NbMoCo (space group Fmmm) by r2SCAN → formation energy from the elements 0.02 eV atom⁻¹
tetragonal BaPtIn3 (space group I4mm) by r2SCAN → formation energy from the elements -0.69 eV atom⁻¹